RuCl* + * → Ru* + Cl* on Ru(0001), with * a surface site; rev-vdW-DF2 (remark: this method puts whole depositions too far uphill); reaction energy (each species adsorbed separately): -0.14 eV